Q: What does r²SCAN give for Ta6MnAl6 (R-3m)?
A: The total magnetic moment per atom is 0.00 μB per atom.

Task: estimate the r²SCAN result for a (0001)-oriented Rb3YV2O8 surface (P-3m1, No. 164).
Answer: specific surface energy 0.35 J m-2

Task: estimate the r²SCAN result for Ca4Ni3(CN)2C (C2/m, No. 12).
Answer: average volume per atom 14.8 Å³ per atom

Q: What does HSEsol give for rock-salt PbTe (Fm-3m) (no spin)?
A: The E_form is -0.45 eV atom⁻¹.
When PbTe (Fm-3m) is measured, the formation enthalpy is -69.5 kJ/mol, or -0.36 eV/atom.

Q: What does HSE give for stannite copper magnesium tin selenide?
A: The calculated direct band gap is 0.96 eV and the calculated band gap with SOC is 0.88 eV.

Q: What does r²SCAN give for beta-barium orthotitanate?
A: The density is 5.16 g/cc, the formation energy ΔE_cp relative to the most competing phases is -22 meV/atom and the E_coh is 6.15 eV atom⁻¹.
As measured, Ba2TiO4 (P21/c) has a density of 5.3 g/cm³ (pycnometric).

Task: estimate the r²SCAN result for Er2Mo3Si4 (P21/c).
Answer: density 8.23 g/cc, formation energy ΔE_cp relative to the most competing phases 6 meV/atom and density of states at the Fermi energy 0.31 per eV per atom

Q: What does HSE give for GdB2O4(OH) (P21)?
A: The calculated E_gap is 6.82 eV.

Task: estimate the r²SCAN result for a (01-15)-oriented CdGaSbTe surface (R3m, No. 160) (remark: may be polar).
Answer: specific surface energy 0.48 J m-2

Q: What does PBEsol+U+V (U and V by linear response) give for Sr2V3O9 (Cc, No. 9) (element: V)?
A: The highest PBEsol+U+V on-site magnetic moment is 0.73 μ_B.

Task: estimate the r²SCAN result for Mg2Ir5ZnB2 (P4/mbm, No. 127).
Answer: total magnetic moment per atom 0.00 μB per atom

Task: estimate the r²SCAN result for the (01-12) surface plane of calcium zirconium borate (CaZr(BO3)2) (R-3, No. 148).
Answer: specific surface energy 0.76 J m-2

Task: estimate the r²SCAN result for nickel(III) oxide (Ni2O3) (R-3c, No. 167).
Answer: E_form -1.07 eV atom⁻¹
In the lab, Ni2O3 (phase not stated) shows a formation enthalpy of -490 kJ/mol (298 K).

Task: estimate the r²SCAN with spin-orbit coupling result for AgIn3As2S2 (P-4m2, No. 115).
Answer: Rashba character of the spin texture around the conduction band minimum in r²SCAN 0.00 %, single-axis share of the spin texture at the conduction band minimum in r²SCAN 50 %, r²SCAN-calculated overall uniaxial share of spin polarisation at the conduction band edge 50 % and valence-band-edge valley splitting calculated with r²SCAN 0.000 meV

Q: What does r²SCAN give for the (101) surface of Fe6AlSn (P4/mmm)?
A: The work function φ is 4.12 eV.

Task: estimate the an independent-particle absorption spectrum with spin-orbit coupling (r²SCAN, with HSE06's shift) result for Ba8Bi15PO48 (P312, No. 149) (gap: HSE06, wavelength: 589, thickness: 500).
Answer: calculated energy of the absorption threshold above the fundamental gap, including spin–orbit interaction 0.81 eV, SOC-included refractive index at a wavelength of 589 nm 2.09 and optical birefringence at λ = 589 nm with spin-orbit interaction 0.095